Relaxed structures from a DFT study of atomic N adsorbed on Rh(211) precovered with 9.4 NH per nm²

They can include metastable forms and reference structures, such as a clean host or a free molecule. Learned potentials proposed many of the starting structures, and made any amorphous part.

A slab (H10N11Rh72), relaxed in rev-vdW-DF2 with the first 36 atoms held:
93
Lattice="10.4379 0 0 -2.0876 10.227 0 0 0 25" pbc="T T F"
Rh 9.394 0.852 6
Rh 7.307 2.557 6
Rh 5.219 4.261 6
Rh 3.131 5.966 6
Rh 1.044 7.67 6
Rh -1.044 9.375 6
Rh 3.479 0 6.778
Rh 1.392 1.704 6.778
Rh -0.696 3.409 6.778
Rh 7.654 5.114 6.778
Rh 5.567 6.818 6.778
Rh 3.479 8.523 6.778
Rh 5.915 0.852 7.556
Rh 3.827 2.557 7.556
Rh 1.74 4.261 7.556
Rh -0.348 5.966 7.556
Rh 8.002 7.67 7.556
Rh 5.915 9.375 7.556
Rh 0 0 8.334
Rh 8.35 1.704 8.334
Rh 6.263 3.409 8.334
Rh 4.175 5.114 8.334
Rh 2.088 6.818 8.334
Rh 0 8.523 8.334
Rh 2.436 0.852 9.112
Rh 0.348 2.557 9.112
Rh 8.698 4.261 9.112
Rh 6.611 5.966 9.112
Rh 4.523 7.67 9.112
Rh 2.436 9.375 9.112
Rh 6.959 0 9.89
Rh 4.871 1.704 9.89
Rh 2.783 3.409 9.89
Rh 0.696 5.114 9.89
Rh -1.392 6.818 9.89
Rh 6.959 8.523 9.89
Rh 9.387 0.858 10.645
Rh 7.309 2.556 10.627
Rh 1.047 7.67 10.65
Rh -1.045 9.372 10.649
Rh 5.221 4.261 10.655
Rh 3.143 5.956 10.652
Rh 1.379 1.711 11.399
Rh -0.688 3.389 11.44
Rh 7.654 5.116 11.394
Rh 3.476 8.516 11.417
Rh 1.386 10.215 11.424
Rh 5.539 6.823 11.452
Rh 5.889 0.818 12.167
Rh 3.788 2.523 12.204
Rh 1.735 4.269 12.174
Rh -0.337 5.967 12.205
Rh 7.989 7.673 12.202
Rh 5.906 9.388 12.184
Rh 8.328 1.719 13.021
Rh 6.305 3.383 12.993
Rh 2.098 6.772 13.001
Rh -0.056 8.459 13.02
Rh 8.289 10.222 12.978
Rh 4.257 5.061 13.064
Rh 8.716 4.348 13.783
Rh 6.67 5.994 13.796
Rh 2.38 0.857 13.872
Rh 0.272 2.619 13.893
Rh 4.57 7.624 13.858
Rh 2.377 9.346 14.092
Rh 7.015 8.562 14.546
N 0.543 0.826 14.633
Rh 4.904 1.89 14.616
N 7.094 2.176 14.559
Rh 2.718 3.455 14.569
Rh 0.69 5.177 14.577
Rh 7.007 0.101 14.711
N 4.62 3.905 14.739
N 2.787 7.494 14.677
N 0.525 9.307 14.674
Rh -1.372 6.885 14.925
N 7.864 5.387 15.151
H 7.452 2.691 15.376
N 1.021 3.501 15.547
H 5.098 4.403 15.503
N 5.313 8.555 15.486
N 5.209 0.203 15.608
H 0.331 0.397 15.55
H 2.465 7.13 15.589
H 0.167 9.027 15.603
N 0.218 6.394 16.02
N 8.311 8.378 16.009
H 5.06 8.275 16.444
H 0.81 3.186 16.502
H 2.868 10.222 16.582
H -0.028 5.935 16.915
H 7.904 8.057 16.906

A slab (H10N11Rh72), relaxed in rev-vdW-DF2 with the first 36 atoms held:
93
Lattice="10.4379 0 0 -2.0876 10.227 0 0 0 25" pbc="T T F"
Rh 9.394 0.852 6
Rh 7.307 2.557 6
Rh 5.219 4.261 6
Rh 3.131 5.966 6
Rh 1.044 7.67 6
Rh -1.044 9.375 6
Rh 3.479 0 6.778
Rh 1.392 1.704 6.778
Rh -0.696 3.409 6.778
Rh 7.654 5.114 6.778
Rh 5.567 6.818 6.778
Rh 3.479 8.523 6.778
Rh 5.915 0.852 7.556
Rh 3.827 2.557 7.556
Rh 1.74 4.261 7.556
Rh -0.348 5.966 7.556
Rh 8.002 7.67 7.556
Rh 5.915 9.375 7.556
Rh 0 0 8.334
Rh 8.35 1.704 8.334
Rh 6.263 3.409 8.334
Rh 4.175 5.114 8.334
Rh 2.088 6.818 8.334
Rh 0 8.523 8.334
Rh 2.436 0.852 9.112
Rh 0.348 2.557 9.112
Rh 8.698 4.261 9.112
Rh 6.611 5.966 9.112
Rh 4.523 7.67 9.112
Rh 2.436 9.375 9.112
Rh 6.959 0 9.89
Rh 4.871 1.704 9.89
Rh 2.783 3.409 9.89
Rh 0.696 5.114 9.89
Rh -1.392 6.818 9.89
Rh 6.959 8.523 9.89
Rh 7.32 2.563 10.648
Rh 5.214 4.252 10.646
Rh 1.053 7.67 10.648
Rh -1.044 9.366 10.619
Rh 9.401 0.842 10.67
Rh 3.132 5.961 10.687
Rh 1.389 1.689 11.396
Rh -0.691 3.412 11.418
Rh 7.656 5.116 11.417
Rh 5.55 6.801 11.432
Rh 3.475 8.519 11.415
Rh 1.391 10.218 11.441
Rh 5.918 0.852 12.173
Rh 3.816 2.539 12.166
Rh 1.714 4.271 12.21
Rh -0.344 5.961 12.208
Rh 7.993 7.655 12.163
Rh 5.881 9.369 12.204
Rh 0.022 8.523 12.924
Rh 8.325 1.644 13.004
Rh 6.307 3.379 13.008
Rh -2.054 10.13 13.04
Rh 4.181 5.013 13.097
Rh 2.048 6.798 13.05
Rh 2.437 0.852 13.74
Rh 0.345 2.463 13.802
Rh 6.613 6.039 13.834
Rh 2.4 9.447 13.835
Rh 8.787 4.26 13.94
Rh 4.473 7.646 13.883
Rh 6.924 0.082 14.621
Rh 4.846 1.877 14.562
N 6.974 4.305 14.63
Rh -1.347 7.016 14.565
N 9.043 2.406 14.653
N 2.667 7.686 14.681
Rh 6.893 8.627 14.719
N -1.601 9.041 14.709
Rh 2.621 3.366 14.786
N 4.47 3.866 14.757
Rh 0.77 5.256 14.75
N 1.525 1.799 15.242
N 5.763 7.109 15.289
N -0.95 5.409 15.428
N 5.156 0.182 15.486
H 4.892 4.388 15.54
H -1.17 9.546 15.495
H 8.838 1.973 15.573
H 6.814 3.96 15.588
H 2.364 7.474 15.641
N 2.186 4.879 15.981
H 2.976 5.552 16.03
N 6.197 10.016 15.997
H 1.234 1.53 16.191
H 5.541 6.839 16.258
H 2.769 10.141 16.433
H 5.818 9.578 16.858

A slab (H10N11Rh72), relaxed in rev-vdW-DF2 with the first 36 atoms held:
93
Lattice="10.4379 0 0 -2.0876 10.227 0 0 0 25" pbc="T T F"
Rh 9.394 0.852 6
Rh 7.307 2.557 6
Rh 5.219 4.261 6
Rh 3.131 5.966 6
Rh 1.044 7.67 6
Rh -1.044 9.375 6
Rh 3.479 0 6.778
Rh 1.392 1.704 6.778
Rh -0.696 3.409 6.778
Rh 7.654 5.114 6.778
Rh 5.567 6.818 6.778
Rh 3.479 8.523 6.778
Rh 5.915 0.852 7.556
Rh 3.827 2.557 7.556
Rh 1.74 4.261 7.556
Rh -0.348 5.966 7.556
Rh 8.002 7.67 7.556
Rh 5.915 9.375 7.556
Rh 0 0 8.334
Rh 8.35 1.704 8.334
Rh 6.263 3.409 8.334
Rh 4.175 5.114 8.334
Rh 2.088 6.818 8.334
Rh 0 8.523 8.334
Rh 2.436 0.852 9.112
Rh 0.348 2.557 9.112
Rh 8.698 4.261 9.112
Rh 6.611 5.966 9.112
Rh 4.523 7.67 9.112
Rh 2.436 9.375 9.112
Rh 6.959 0 9.89
Rh 4.871 1.704 9.89
Rh 2.783 3.409 9.89
Rh 0.696 5.114 9.89
Rh -1.392 6.818 9.89
Rh 6.959 8.523 9.89
Rh 5.23 4.248 10.618
Rh 3.13 5.971 10.603
Rh 1.036 7.664 10.643
Rh -1.036 9.388 10.639
Rh 9.399 0.864 10.652
Rh 7.316 2.561 10.653
Rh 1.395 1.708 11.428
Rh 9.729 3.412 11.449
Rh 7.667 5.123 11.396
Rh 5.56 6.826 11.405
Rh 1.394 10.225 11.413
Rh 3.467 8.509 11.473
Rh 5.918 0.864 12.184
Rh 3.807 2.555 12.193
Rh 1.691 4.224 12.193
Rh -0.35 5.944 12.21
Rh 8.005 7.671 12.197
Rh 5.905 9.378 12.182
Rh 4.16 5.096 12.926
Rh 6.21 3.406 13.009
Rh 0.01 8.476 12.978
Rh 8.319 10.215 12.989
Rh 8.301 1.677 13.05
Rh 2.078 6.76 13.055
Rh 6.592 6.005 13.683
Rh 2.465 9.333 13.853
Rh 4.441 7.499 14.013
Rh 2.449 0.86 14.063
Rh 0.29 2.569 14.226
Rh 8.571 4.306 14.243
N 3.253 5.925 14.425
Rh 7.013 8.517 14.547
Rh 4.967 1.78 14.582
Rh 0.681 5.256 14.641
Rh -1.393 6.983 14.573
N 0.689 9.223 14.648
Rh 4.929 10.158 14.551
N 0.608 0.706 14.691
Rh 2.913 3.695 14.715
N 6.653 4.336 14.689
N 8.859 2.439 14.77
N 5.312 0.069 15.474
N 3.285 1.968 15.538
N 5.325 8.464 15.524
H 0.376 0.203 15.566
H 6.213 4.099 15.591
H 0.396 8.86 15.568
H 8.542 2.013 15.654
N 1.174 3.655 15.664
N -0.993 5.413 15.659
N 8.324 8.177 15.984
H 2.972 9.993 16.425
H 3.087 1.736 16.521
H 5.142 8.265 16.517
H 1.015 3.522 16.673
H 9.324 5.275 16.672
H 7.93 7.675 16.801

A slab (H10N11Rh72), relaxed in rev-vdW-DF2 with the first 36 atoms held:
93
Lattice="10.4379 0 0 -2.0876 10.227 0 0 0 25" pbc="T T F"
Rh 9.394 0.852 6
Rh 7.307 2.557 6
Rh 5.219 4.261 6
Rh 3.131 5.966 6
Rh 1.044 7.67 6
Rh -1.044 9.375 6
Rh 3.479 0 6.778
Rh 1.392 1.704 6.778
Rh -0.696 3.409 6.778
Rh 7.654 5.114 6.778
Rh 5.567 6.818 6.778
Rh 3.479 8.523 6.778
Rh 5.915 0.852 7.556
Rh 3.827 2.557 7.556
Rh 1.74 4.261 7.556
Rh -0.348 5.966 7.556
Rh 8.002 7.67 7.556
Rh 5.915 9.375 7.556
Rh 0 0 8.334
Rh 8.35 1.704 8.334
Rh 6.263 3.409 8.334
Rh 4.175 5.114 8.334
Rh 2.088 6.818 8.334
Rh 0 8.523 8.334
Rh 2.436 0.852 9.112
Rh 0.348 2.557 9.112
Rh 8.698 4.261 9.112
Rh 6.611 5.966 9.112
Rh 4.523 7.67 9.112
Rh 2.436 9.375 9.112
Rh 6.959 0 9.89
Rh 4.871 1.704 9.89
Rh 2.783 3.409 9.89
Rh 0.696 5.114 9.89
Rh -1.392 6.818 9.89
Rh 6.959 8.523 9.89
Rh 9.402 0.861 10.648
Rh 7.316 2.566 10.644
Rh 5.221 4.253 10.63
Rh 3.136 5.971 10.598
Rh 1.035 7.672 10.627
Rh -1.036 9.386 10.645
Rh 3.484 0.003 11.414
Rh 1.398 1.705 11.433
Rh -0.696 3.415 11.432
Rh 7.656 5.119 11.414
Rh 3.474 8.521 11.45
Rh 5.565 6.812 11.451
Rh 5.919 0.866 12.171
Rh 3.803 2.548 12.194
Rh 1.708 4.222 12.183
Rh -0.352 5.939 12.194
Rh 8.015 7.677 12.171
Rh 5.907 9.365 12.18
Rh 8.316 1.667 13.001
Rh 6.207 3.388 12.985
Rh 4.142 5.09 12.97
Rh 2.071 6.784 12.963
Rh -0.009 8.464 12.983
Rh 8.322 10.186 13.003
Rh 6.56 6 13.833
Rh 2.48 9.333 13.832
Rh 2.455 0.792 14.128
Rh 8.642 4.27 14.117
Rh 4.36 7.473 14.079
Rh 0.357 2.565 14.188
N 3.092 5.929 14.415
Rh 7.01 0.011 14.543
Rh 6.96 8.574 14.544
Rh 4.961 1.784 14.575
Rh -1.33 6.923 14.574
N 0.599 0.702 14.7
N 8.919 2.434 14.695
Rh 2.939 3.605 14.712
N 6.741 4.24 14.659
Rh 0.868 5.313 14.717
N 0.721 9.149 14.659
N 5.303 0.076 15.456
N 7.366 6.914 15.455
N 5.249 8.558 15.504
H 0.286 0.294 15.595
N 3.3 1.906 15.578
H 8.579 2.051 15.592
H 6.383 3.958 15.585
N -0.874 5.319 15.572
H 0.519 8.736 15.583
N 1.216 3.619 15.663
H 7.124 6.617 16.41
H 2.974 10.006 16.411
H 5.1 8.375 16.504
H 3.152 1.71 16.577
H -1.042 5.131 16.57
H 1.073 3.441 16.668

A slab (H10N11Rh72), relaxed in rev-vdW-DF2 with the first 36 atoms held:
93
Lattice="10.4379 0 0 -2.0876 10.227 0 0 0 25" pbc="T T F"
Rh 9.394 0.852 6
Rh 7.307 2.557 6
Rh 5.219 4.261 6
Rh 3.131 5.966 6
Rh 1.044 7.67 6
Rh -1.044 9.375 6
Rh 3.479 0 6.778
Rh 1.392 1.704 6.778
Rh -0.696 3.409 6.778
Rh 7.654 5.114 6.778
Rh 5.567 6.818 6.778
Rh 3.479 8.523 6.778
Rh 5.915 0.852 7.556
Rh 3.827 2.557 7.556
Rh 1.74 4.261 7.556
Rh -0.348 5.966 7.556
Rh 8.002 7.67 7.556
Rh 5.915 9.375 7.556
Rh 0 0 8.334
Rh 8.35 1.704 8.334
Rh 6.263 3.409 8.334
Rh 4.175 5.114 8.334
Rh 2.088 6.818 8.334
Rh 0 8.523 8.334
Rh 2.436 0.852 9.112
Rh 0.348 2.557 9.112
Rh 8.698 4.261 9.112
Rh 6.611 5.966 9.112
Rh 4.523 7.67 9.112
Rh 2.436 9.375 9.112
Rh 6.959 0 9.89
Rh 4.871 1.704 9.89
Rh 2.783 3.409 9.89
Rh 0.696 5.114 9.89
Rh -1.392 6.818 9.89
Rh 6.959 8.523 9.89
Rh 9.389 0.857 10.646
Rh 7.31 2.556 10.626
Rh 3.141 5.966 10.637
Rh 1.045 7.674 10.648
Rh 5.215 4.26 10.659
Rh -1.04 9.374 10.65
Rh 1.392 1.713 11.416
Rh -0.691 3.39 11.438
Rh 7.647 5.108 11.397
Rh 5.556 6.834 11.441
Rh 3.478 8.521 11.416
Rh 1.385 10.217 11.443
Rh 5.884 0.815 12.172
Rh 3.817 2.55 12.195
Rh 1.761 4.259 12.178
Rh -0.338 5.963 12.192
Rh 7.99 7.663 12.207
Rh 5.899 9.388 12.181
Rh 8.321 1.729 13.033
Rh 6.241 3.376 13.031
Rh 4.214 5.078 13.006
Rh 2.105 6.779 12.982
Rh -0.041 8.471 13.016
Rh 8.294 10.222 12.97
Rh 8.704 4.352 13.773
Rh 6.607 5.924 13.811
Rh 4.576 7.594 13.837
Rh 0.274 2.642 13.87
Rh 2.366 0.836 14.001
Rh 2.404 9.282 14.26
N 7.033 2.208 14.549
Rh 0.686 5.255 14.546
Rh 7.036 8.535 14.51
N 0.482 0.849 14.633
Rh 2.799 3.542 14.554
Rh 7.045 0.054 14.689
Rh 4.97 1.795 14.702
N 2.81 7.418 14.692
N 0.519 9.245 14.718
Rh -1.39 6.878 14.903
N 7.848 5.381 15.14
H 7.409 2.697 15.373
H 0.228 0.436 15.547
N 3.216 1.898 15.5
N 1.033 3.593 15.482
N 5.35 8.509 15.457
H 2.553 6.986 15.593
H 0.097 8.955 15.618
N 5.347 0.121 15.722
N 8.316 8.382 15.996
N 0.149 6.343 16.061
H 5.106 8.235 16.418
H 3.001 1.668 16.48
H 0.843 3.333 16.461
H 3.148 10.176 16.73
H -0.145 5.807 16.898
H 7.891 8.052 16.881

A slab (H10N10Rh72), relaxed in rev-vdW-DF2 with the first 36 atoms held:
92
Lattice="10.4379 0 0 -2.0876 10.227 0 0 0 25" pbc="T T F"
Rh 9.394 0.852 6
Rh 7.307 2.557 6
Rh 5.219 4.261 6
Rh 3.131 5.966 6
Rh 1.044 7.67 6
Rh -1.044 9.375 6
Rh 3.479 0 6.778
Rh 1.392 1.704 6.778
Rh -0.696 3.409 6.778
Rh 7.654 5.114 6.778
Rh 5.567 6.818 6.778
Rh 3.479 8.523 6.778
Rh 5.915 0.852 7.556
Rh 3.827 2.557 7.556
Rh 1.74 4.261 7.556
Rh -0.348 5.966 7.556
Rh 8.002 7.67 7.556
Rh 5.915 9.375 7.556
Rh 0 0 8.334
Rh 8.35 1.704 8.334
Rh 6.263 3.409 8.334
Rh 4.175 5.114 8.334
Rh 2.088 6.818 8.334
Rh 0 8.523 8.334
Rh 2.436 0.852 9.112
Rh 0.348 2.557 9.112
Rh 8.698 4.261 9.112
Rh 6.611 5.966 9.112
Rh 4.523 7.67 9.112
Rh 2.436 9.375 9.112
Rh 6.959 0 9.89
Rh 4.871 1.704 9.89
Rh 2.783 3.409 9.89
Rh 0.696 5.114 9.89
Rh -1.392 6.818 9.89
Rh 6.959 8.523 9.89
Rh -1.038 9.361 10.619
Rh 9.401 0.841 10.668
Rh 7.316 2.56 10.652
Rh 5.215 4.252 10.652
Rh 3.132 5.964 10.691
Rh 1.047 7.669 10.658
Rh 1.391 1.689 11.39
Rh 9.742 3.4 11.399
Rh 7.652 5.114 11.403
Rh 5.548 6.798 11.437
Rh 3.471 8.517 11.422
Rh 1.387 10.201 11.458
Rh 5.915 0.858 12.184
Rh 3.819 2.542 12.173
Rh 1.724 4.261 12.19
Rh -0.357 5.945 12.218
Rh 7.984 7.659 12.155
Rh 5.885 9.366 12.204
Rh 8.326 1.626 13.013
Rh 6.314 3.39 13.014
Rh 0.001 8.539 13.001
Rh -2.061 10.144 13.004
Rh 4.17 5.005 13.139
Rh 2.055 6.789 13.057
Rh 2.44 0.874 13.739
Rh 0.333 2.475 13.787
Rh 8.778 4.241 13.849
Rh 6.628 6.014 13.843
Rh 2.41 9.451 13.849
Rh 4.488 7.645 13.883
Rh -1.351 6.877 14.472
Rh 6.944 0.071 14.63
Rh 4.837 1.923 14.581
Rh 0.64 5.229 14.557
N -1.451 8.922 14.61
N 9.038 2.436 14.656
N 7.018 4.294 14.657
N 2.682 7.682 14.69
Rh 6.963 8.61 14.685
Rh 2.58 3.387 14.802
N 4.425 3.914 14.838
N 1.502 1.806 15.234
N 5.8 7.119 15.275
H -1.035 9.397 15.423
N 5.169 0.216 15.483
H 8.834 2.018 15.581
H 6.846 3.912 15.598
H 4.863 4.438 15.61
H 2.393 7.465 15.652
N 1.836 4.832 15.968
N 6.241 9.967 15.972
H 1.183 1.534 16.174
H 5.583 6.856 16.247
H 2.547 5.519 16.281
H 2.78 10.181 16.431
H 5.88 9.525 16.838
